Simulation summary

At the DFT (r2SCAN) level, antimony replacing selenium (SbSe) (site 2 of 2) in orthorhombic Cd<sub>2</sub>Hg<sub>3</sub>S<sub>3</sub>Se<sub>2</sub> [Imm2] (1/6 substitution) shows a lattice constant a of 4.243 Å, a lattice constant b of 4.243 Å, a mean distance from the doped site to its 4 nearest neighbours of 2.747 Å and a change in volume per atom of 1.208 %.
At the DFT (PBEsol) level, Cd substituting for Ca in SrCa2Zn2 [P4/mbm] (12.5% Cd) shows a density of states within about 0.4 eV of the Fermi level of 0.753 states/eV per atom.
At the HISS+SOC level, monoclinic In<sub>2</sub>PSb(010) [Cm] (6.6 Å thick) shows a calculated band gap of 1.03 eV.
At the MACE-MPA-0 (machine-learned potential) level, tetragonal Sc<sub>2</sub>HfP<sub>2</sub>(100) [P4/mbm] (13.8 Å thick) shows a surface energy of 1.86 J/m².
According to HISS, C substituting for O (site 3 of 3) in In2Si2O7 [C2/m] (1 in 28) (remark: doubtful: the cell isn't fully relaxed) has a calculated widest gap near the Fermi level of 3.699 eV, a calculated gap between filled and empty levels of 3.699 eV, a net spin moment of the cell of 2 μB and a largest spin moment on one atom of 0.980 μB.
At the DFT (PBEsol) level, orthorhombic CaPtAuAl<sub>2</sub> [Fmm2] shows a lattice constant a of 5.812 Å, a lattice constant b of 5.821 Å, a lattice constant c of 11.38 Å, a density of 8.388 g/cm³, a mean distance to the nearest neighbour of 2.645 Å and a mean distance from Pt to its 5 nearest neighbours of 2.528 Å.
At the DFT (PBEsol) level, InGa4As5 [Cm] shows a volume of 23.7 Å³ per atom.
According to PBEsol+DMFT, SrLaRu2Ge2 [P4mm] has a largest lasting moment of a d shell in the paramagnet of 0.060 μB and a largest instantaneous moment of a d shell of 1.458 μB.
According to MACE-MPA-0 (machine-learned potential), RbKSb2S4 [C2] has an energy of formation of -0.74 eV per atom.
At the DFT (PBEsol) level, the (010) surface of Ge3SiC4 [Cm] (9.8 Å film) shows a work function of 4.75 eV.
When undoped SiO2 (quartz, P3121) is measured, the band gap is 9.0 eV (approximate). According to hybrid DFT (HSE06), magnesium replacing silicon (MgSi) (site 2 of 2) in triclinic SiO<sub>2</sub> [P-1] (1/12 substitution) has a calculated widest gap near the Fermi level of 4.809 eV, a calculated gap between filled and empty levels of 1.067 eV, a net spin moment of the cell of 2 μB and a largest spin moment on one atom of 0.586 μB.
According to PET-OMat-S+D3(BJ) (machine-learned potential), a neutral missing magnesium atom (VMg) in rhombohedral Mg<sub>2</sub>TiIn<sub>3</sub>S<sub>8</sub> [R-3m] (28-atom simulation cell, with respect to the elemental phases) has a defect formation energy of 2.65 eV.
At the PBEsol+DMFT level, Ru substituting for Ta (6-fold site) in LiSrHTa2O7 [Ama2] (12.5% Ru) shows a largest lasting moment of a d shell in the paramagnet of 2.324 μB and a largest instantaneous moment of a d shell of 2.642 μB.
According to DFT (r2SCAN), a neutral rhodium self-interstitial (Rh<sub>i</sub>) in triclinic LaRhAl<sub>11</sub> [P-1] (26-atom supercell) has a density of states within about 0.4 eV of the Fermi level of 0.361 states/eV per atom.
At the r2SCAN+rVV10 level, Mg2SnGeN4 [Pc] (remark: doubtful: it includes the strain energy of another functional's geometry) shows an energy of mixing from MgGeN2 and MgSnN2 in the Pna21 structure of 5.264 meV/atom.
At the hybrid DFT (HSE06) level, orthorhombic SrBiAs(001) [Cmcm] (4.3 Å thick) (remark: doubtful: it includes the strain energy of another functional's geometry) shows a surface energy of 0.45 J/m².
According to N12-SX, a free-standing 2D crystal of trigonal YInSe<sub>3</sub> [P3m1] (1-layer slab) has a calculated band gap of 1.21 eV.
At the hybrid DFT (HSE06) level, rhombohedral Hf<sub>2</sub>ZnC(11-20) [R-3m] (8.1 Å thick) shows a density of states within about 0.2 eV of the Fermi level of 0.571 states/eV per atom.
At the DFT (PBEsol) level, cubic CaRhP(001) [P2<sub>1</sub>3] (6.1 Å thick) shows a surface energy of 1.41 J/m².
At the DFT (r2SCAN) level, orthorhombic MgHgS<sub>2</sub>(100) [Pna2<sub>1</sub>] (14.2 Å thick) shows a surface energy of 0.41 J/m².
At the DFT (r2SCAN) level, trigonal BaTlAs(11-20) [P3m1] (6.9 Å thick) shows an ionization potential of 3.39 eV.
According to hybrid DFT (HSE06), the (010) surface of CdHg2Zn2Se5 [Imm2] (8.3 Å film) has an ionization potential of 5.93 eV.
According to DFT (r2SCAN), ZrSn2PtSe8 [C2] (remark: doubtful: it includes the strain energy of another functional's geometry) has an energy of formation of -0.68 eV per atom.
According to hybrid DFT (HSE06), rhombohedral Ti<sub>3</sub>MoC<sub>4</sub>(11-20) [R-3m] (4.6 Å thick) (remark: doubtful: it includes the strain energy of another functional's geometry) has a surface energy of 3.79 J/m².